{"formula": "tetragonal ordered Mg0.5Cd0.5SiP2", "sg": "I-4", "xc": "the RPA on the bulk modulus (on r2SCAN's orbitals)", "random phase approximation (RPA) bulk modulus B [GPa]": 84}